| Crystal | System | Method | Remark | Bader atomic charge of the W atom taking part in the reaction, at the transition state [e] | Bader atomic charge of the Hf atom taking part in the reaction, at the transition state [e] | Bader atomic charge of the Cl atom taking part in the reaction, at the transition state [e] |
|---|---|---|---|---|---|---|
| bare tungsten(110) | reaction HfCl4 → HfCl3* + Cl* at a full inhibitor layer of trimethylamine (bound by NMe3 → C3H8N* + ½ H2; 3.4 per nm²), 1.48 nm² of surface per supercell | r2SCAN+rVV10 | the inhibitors move aside, over an unknown barrier | 0.01 | 2.05 | -0.70 |